Computed values

* Sr2Bi2O2Te3 (C2/m), (010) surface, 4.2 Å film: DFT-PBEsol theoretical min. direct gap 1.663 eV